DFT results

Within DD-PBE0 on HSE06 geometries, a defect pair of interstitial O and interstitial O in monoclinic Ga2O3 (charge -1, spin 1/2, about Ci symmetry, nucleus: Ga with 6 O at 1.94 to 2.11 Å, 4.26 Å from the atom with the most spin, mean of 2 alike) (remark: this charge is never the stable one; the isotropic part lacks core polarization) is found to have an isotropic hyperfine parameter a(⁶⁹Ga) of 3.98 MHz and a b(⁶⁹Ga) (axial hf term, A∥ = a + 2b) of 1.32 MHz.
A B dopant on a Ga site in wurtzite GaN in P6_3mc (charge +1, spin 1/2, about C3v symmetry, nucleus: Ga with 4 N at 1.95 Å, 2.96 Å from the atom with the most spin) was studied in PBEsol on HSE06 geometries (remark: the isotropic part lacks core polarization), where its isotropic hyperfine parameter a(⁶⁹Ga) equals -10.1 MHz and its b(⁶⁹Ga) (axial hf term, A∥ = a + 2b) equals 0.39 MHz.
Within HSE06 hybrid DFT, a defect pair of interstitial F and a Si dopant on a Ga site in InGaZnO4 in P2/m (Ga and Zn ordered in rows, charge +1, spin 1/2, about C1 symmetry, nucleus: Ga with 4 O at 1.82 to 1.86 Å, 1.82 Å from the atom with the most spin) (remark: a lower, rearranged state exists; the isotropic part lacks core polarization) is found to have an isotropic hyperfine parameter a(⁶⁹Ga) of -79.0 MHz and a b(⁶⁹Ga) (axial hf term, A∥ = a + 2b) of -0.74 MHz.
Within r2SCAN on HSE06 geometries, a defect pair of a vacancy on the As sublattice and a N dopant on an As site in zinc blende GaAs in F-43m (charge 0, spin 1/2, about C1 symmetry, nucleus: Ga with 1 N at 2.07 Å and 2 As at 2.56 Å, with the most spin) (remark: this charge is never the stable one; the isotropic part lacks core polarization; in a test radical the isotropic part was over 25% off the all-electron value) is found to have an isotropic hyperfine parameter a(⁶⁹Ga) of 2238 MHz and a b(⁶⁹Ga) (axial hf term, A∥ = a + 2b) of 65.6 MHz.
A vacancy on the Ga sublattice in zinc blende GaP in F-43m (charge -1, spin 1, about C3v symmetry, nucleus: Ga with 4 P at 2.34 to 2.37 Å, 2.34 Å from the atom with the most spin, mean of 3 alike) was studied in PBEsol on HSE06 geometries (remark: the isotropic part lacks core polarization), where its isotropic hyperfine parameter a(⁶⁹Ga) equals -12.1 MHz and its b(⁶⁹Ga) (axial hf term, A∥ = a + 2b) equals 0.83 MHz.